r2SCAN ΔSCF on r2SCAN+rVV10 geometries gives a surface Mo atom (bonded to O and 10 Mo, and to P of the adsorbate; 1.1 Å below the adsorbate-free surface's top heavy atom) beside intact adsorbed PH3 on Mo(110)-(2×1) with 0.5 ML of O in threefold hollow sites (at a coverage of 0.89/nm²) (remark: its lab check passed, but had no case like this) a core-level Mo 3d5/2 binding energy (from the Fermi level, calibrated to one measured line) of 227.91 eV, a core-level Mo 3d5/2 binding-energy shift (relative to the substrate's own line) of 0.02 eV, an initial-state part of the Mo 3d5/2 shift (relative to the substrate's own line) of 0.14 eV and a final-state (screening) part of the Mo 3d5/2 shift (relative to the substrate's own line) of -0.12 eV.